| compound | symmetry | system | functional | mean nearest-neighbour distance [Å] | slab thickness between the outermost nuclei [Å] | shortest interatomic distance d$_{min}$ [Å] |
|---|---|---|---|---|---|---|
| Pb3S2Se | Immm | (100) surface, 4.2 Å film | r²SCAN | 2.722 | 2.061 | 2.694 |
| tetragonal Hf$_5$RhSb$_2$ (101) surface | I4/mcm, No. 140 | 7.3 Å thick film | r²SCAN | 2.733 | 6.281 | 2.526 |
| orthorhombic HfMoGe (001) surface | Pnma, No. 62 | 12.4 Å thick film | r²SCAN | 2.625 | 10.80 | 2.540 |
| monoclinic Sr$_2$Ni$_2$Sn$_2$N (010) surface | C2/m, No. 12 | 10.4 Å thick film | r²SCAN | 2.219 | 8.542 | 1.699 |
| BaCoTaO5 | C2/c | (010) surface, 9.5 Å film | HSE | 1.886 | 8.469 | 1.733 |
| monoclinic PtAg$_3$ (010) surface | C2/m, No. 12 | 7.1 Å thick film | r²SCAN | 2.758 | 5.695 | 2.605 |
| CaPdNiP2 | I-4m2 | (100) surface, 8.0 Å film | r²SCAN | 2.393 | 6.168 | 2.204 |
| K2RuCl4Br2 | I4/mmm | (100) surface, 10.4 Å film | r²SCAN | 2.594 | 10.28 | 2.312 |
| monoclinic Pd$_2$InSb (001) surface | P2$_1$/c, No. 14 | 15.4 Å thick film | GGA-PBEsol | 2.647 | 14.43 | 2.556 |
| hexagonal Hf$_4$C$_2$AsTe (11$\bar{2}$0) surface | P$\bar{6}$m2, No. 187 | 6.9 Å thick film | r²SCAN | 2.344 | 6.546 | 2.172 |
| tetragonal Sc$_2$HfCu (110) surface | P4/mmm, No. 123 | 6.7 Å thick film | r²SCAN | 2.787 | 4.377 | 2.674 |
| tetragonal YNbSi (100) surface | P4/nmm, No. 129 | 9.9 Å thick film | r²SCAN | 2.760 | 8.041 | 2.633 |
| orthorhombic Fe$_2$Ni (001) surface | Cmcm, No. 63 | 6.8 Å thick film | GGA-PBEsol | 2.417 | 5.139 | 2.407 |
| tetragonal Hf$_2$TaRu (110) surface | P4/mmm, No. 123 | 6.8 Å thick film | r²SCAN | 2.747 | 4.572 | 2.649 |
| hexagonal Zr$_3$O (11$\bar{2}$0) surface | P6$_3$22, No. 182 | 14.0 Å thick film | r²SCAN | 2.252 | 12.76 | 2.152 |
| orthorhombic Au$_2$Cu (010) surface | Pnma, No. 62 | 8.0 Å thick film | GGA-PBEsol | 2.623 | 6.240 | 2.613 |